Computed values

| Formula | Symmetry | System | Theory | Softest optical mode frequency at q = 0 (negative if unstable) [cm⁻¹] |
|---|---|---|---|---|
| Sc2BAlN4 | P3m1 | - | GGA-PBEsol | -169.6 |
| Y3Zn2Si | P4/mmm, No. 123 | - | GGA-PBEsol | 70.42 |
| trigonal elemental selenium | - | +2.25% shear deformation between [0001] and [1-100] | r²SCAN+D3(BJ) | 106.9 |
| Lu4Cu4O4SSe3 | P4mm, No. 99 | - | r²SCAN | 42.79 |
| Si2S3O | C2, No. 5 | +3% (010) biaxial strain, out-of-plane dimension fixed | PET-OMAD-S (machine-learned potential) | 83.53 |
| HfNb2S6 | P-31m, No. 162 | - | HSE06+D3(BJ) | 100.0 |
| GaCl2I | P-1, No. 2 | pressurized to 2 GPa | rVV10 | 36.15 |
| B2 TiCo | Pm-3m | +3% biaxial strain in the (110) plane, other dimensions held | GGA-PBEsol | 204.0 |
| Mg2Hg2Se3Te | P3m1, No. 156 | (0001)-plane biaxial strain: +2% | GGA-PBEsol | 20.24 |
| SrHgAsI | R-3m | - | optB88-vdW | 16.87 |
| PdSnF6 | R-3, No. 148 | - | PET-MAD-S 1.6 (machine-learned potential) | -72.86 |
| nickel trialuminide (NiAl3) | Pmmm, No. 47 | - | DFT-LDA | 133.3 |